Simulation summary

According to r²SCAN+rVV10, ZnMnIn$_4$S$_8$ (Cm, monoclinic) (remark: without LO-TO splitting) has a highest-frequency Γ mode without LO–TO splitting of 390 1/cm.
At the r2SCAN level, ZrVGe (I4/mmm, tetragonal) (remark: without LO-TO splitting) shows a highest-frequency Γ mode without LO–TO splitting of 287 1/cm.
According to r²SCAN+rVV10, ZnS$_2$O$_6$·6H$_2$O (P$\bar{1}$, triclinic) (remark: without LO-TO splitting) has a highest-frequency Γ mode without LO–TO splitting of 3649 1/cm.
According to r2SCAN, orthorhombic OsB$_2$ (Pmmn, orthorhombic) (remark: without LO-TO splitting) has a highest-frequency Γ mode without LO–TO splitting of 858 1/cm.